CuAu-ordered GaAlAs2 [P-4m2, #115], Ba-for-Al substitution, chemically ordered alloy
functional: r²SCAN
nearest-neighbor Ba-As distance (charge state 0): 2.92 Å
Ba off-site displacement, q = 0: 0.89 Å
nearest-neighbor Ba-As distance (charge state -1): 2.97 Å
Ba off-site displacement, q = -1: 0.76 Å